compound, space group, system, theory, theoretical band gap [eV]
NaCu3OS, No. 160, -, PBE+U+D3, 2.14
Ca2Zn3Se2Te3, No. 160, -, PBE, 0.59
Ag3IBr2, No. 164, -, HSE06, 1.38
CuScSiO4, No. 24, at 3 GPa, TPSS, 1.33